First-principles data

Crystal  Symmetry  Functional  Volume [Å³/atom]
SnRh2Mg4Ge  P-6m2  PBEsol  18.1
CrMo4V4  I4/mmm  PBEsol  13.8